Calculated properties

We ran r2SCAN+rVV10 on DMAC (AlMe2Cl) on bare Ru(10-10) (non-dissociative adsorption, θ = 1.09 nm⁻²) (remark: at best metastable, as a reacted form is lower in r2SCAN+rVV10) and found that its net Bader charge on the adsorbate is 0.35 e and its work function change on adsorption is -0.53 eV. When the reaction [C6H13S]* + MoO2Cl2 → Cl* + [C6H13S]MoO2Cl at a full inhibitor layer of hexanethiol (bound by HexSH → C6H13S* + ½ H2; 5.6 per nm²) on clean TiN (100) facet (surface cell area 1.78 nm², p = 10 Pa) is calculated with transition-state theory on r2SCAN+rVV10 (remark: not checked against measurements; from a constrained structure, not a true saddle; its electronic state is in doubt; other bonds change too; the top may be a constrained point on the way into the layer; with estimated vibrations), the log10 of the net rate per site in s⁻¹, ignoring competing reactions (250 °C) is -16.8, the log10 of the net rate per site in s⁻¹, ignoring competing reactions (400 °C) is -13.2 and the log10 of the net rate per site in s⁻¹, ignoring competing reactions (550 °C) is -10.8. When the etch step (*Si)SiH2(OH) + HCl(g) → *SiH + SiH2Cl(OH)(g) (HCl breaking the last Si-Si back bond) on H-terminated Si(111) (one H per surface Si atom) (simulation cell of 1.15 nm²) is calculated with RPBE//r2SCAN+rVV10 (remark: r2SCAN+rVV10 missed its lab check on barriers), the activation barrier (from the adsorbed state) is 1.61 eV, the transition-state energy (relative to the separated reactants) is 1.56 eV and the reverse barrier (from the adsorbed products) is 2.41 eV. When Au(111) under 1.5% of biaxial tension is calculated with r2SCAN+rVV10, the work function is 5.2 eV. When randomly distributed H_C substitutional defects in tantalum monocarbide in No. 225 (defect-to-lattice-site ratio 12.0:100, corresponding to 24% of the carbon positions) is calculated with PBEsol, the typical distance from H to the nearest H is 3.01 Å, the typical distance from H to the nearest C is 3.01 Å, the typical distance from H to the nearest Ta is 2.09 Å, the typical distance from C to the nearest C is 3.09 Å, the typical distance from C to the nearest Ta is 2.16 Å and the typical distance from Ta to the nearest Ta is 3.07 Å. We ran HSE06-D3(BJ)//r2SCAN+rVV10 on the reaction [C5H13O2Si]* + Ru(chd)(CO)3 → [C5H13O2Si]Ru(chd)(CO)2* + CO (Ru(chd)(CO)3 = tricarbonyl(1,3-cyclohexadiene)ruthenium) at a full inhibitor layer of trimethoxy(propyl)silane (bound by Si(nPr)(OMe)3 + H* → SiC5H13O2* + CH4O; 2.8 per nm²), less one molecule per cell, on amorphous SiO2 with 4.1 OH/nm² (A = 1.45 nm² per cell) (remark: not checked against measurements; one patch of a glass that a learned potential made; the slab has a lower form) and found that its reaction energy (from the separated reactants to the adsorbed products) is 0.80 eV. We ran ωB97X-D3(BJ) on gaseous C5Me5H (name: pentamethylcyclopentadiene) and found that its least positive Hirshfeld charge on one CH3 group is 0.01 e, its most positive Hirshfeld charge on one CH3 group is 0.02 e, its Hirshfeld charge on each C atom that bears no H is -0.03 e and its Hirshfeld charge on the CH group is 0.01 e. We ran HSE06 on r2SCAN geometries on a Ga atom (bonded to 5 O; 3.54 Å from the defect) at interstitial H (charge -1; as H on metal; nearest metals Zn at 1.6 Å, Ga at 1.8 Å, Zn at 2.8 Å, Zn at 2.9 Å and Ga at 2.9 Å) in amorphous In-Ga-Zn oxide (In:Ga:Zn = 1:3:2) (remark: such values missed their lab check; a learned potential made the glass; usually not the lowest form at this charge; the sign means little, as η is near 1) and found that its quadrupole coupling C_Q of ⁷¹Ga is -21.3 MHz. We ran optB88-vdW on rev-vdW-DF2 geometries on an ordered monolayer of the thiol C18H38S (R-SH → RS* + ½ H2, R = octadecyl) on bare Cu(100) (remark: this kind of calculation missed its lab check; without the metal adatoms that real thiolates bind) and found that its packing density with the lowest energy per molecule (out of 3.94, 4.51 and 5.26) is 3.94 molecules/nm². When a 5-layer stack of BN in Ab Bc Ca Ab Bc stacking (sites labeled bottom to top, uppercase for anions and lowercase for cations) is calculated with r2SCAN+rVV10 (remark: not checked against measurements), the mean electrostatic potential at layer 2's atoms minus layer 1's (from the bottom) is 143.3 mV, the electron transfer upward from layer 1 to layer 2 is -3.27 ×10¹² cm⁻², the mean electrostatic potential at layer 3's atoms minus layer 2's (from the bottom) is 126.1 mV, the electron transfer upward from layer 2 to layer 3 is -3.21 ×10¹² cm⁻², the mean electrostatic potential at layer 4's atoms minus layer 3's (from the bottom) is 122.5 mV and the electron transfer upward from layer 3 to layer 4 is -3.20 ×10¹² cm⁻². We ran r2SCAN+rVV10 on rev-vdW-DF2 geometries on an ordered monolayer of the alkyne C6H10 (R-C≡CH → RCC* + ½ H2, R = butyl) on bare (110)-oriented tungsten surface (areal density 3.54 nm⁻², 1-molecule supercell) (remark: not checked against measurements) and found that its reaction energy per molecule (from the uncoated surface and the gas, negative if favourable) is -4.42 eV and its work function of the uncoated surface is 5.01 eV. When a substrate-free HfO2 film 8 cation layers thick, cut parallel to the (111) plane of the cubic Fm-3m crystal (pristine surface, fixed symmetry) is calculated with r2SCAN+rVV10 (remark: not checked against measurements), the energy of the crystal that it was cut from relative to the bulk monoclinic (P21/c) phase is 203.1 meV per cation. We ran optB88-vdW//rev-vdW-DF2 on Ta5P3 in No. 62 (remark: not checked against measurements) and found that its formation energy (from solid Ta and black phosphorus) is -0.7 eV/atom. When the gas-phase dissociative ionization e⁻ + BMeCl2 → BCl2⁺ + CH3 + 2 e⁻ is calculated with B2GP-PLYP-D3(BJ)//ωB97X-D3(BJ) (remark: not checked against measurements), the thermochemical threshold energy at 0 K is 11.74 eV. We ran r2SCAN+rVV10//rev-vdW-DF2 on the reaction Rh(EtCp)(chd)* + O* → Rh(EtCp)* + cyclo[CH(O)CHCH2CH2CHCH]* on Rh(211) (chd: 1,3-cyclohexadiene) (remark: this method puts whole depositions too far uphill; the slab's lower magnetic state isn't used) and found that its reaction energy (each species adsorbed separately) is -0.46 eV. When wurtzite AlN alloyed with Sc at 41.7% of cation sites, with Sc filling contiguous (0001) planes in turn (Al28Sc20N48 supercell, zero stress) is calculated with HSE06 (remark: the same calculation in r2SCAN+rVV10 missed its lab check), the electromechanical coupling kt² is 11.1 %.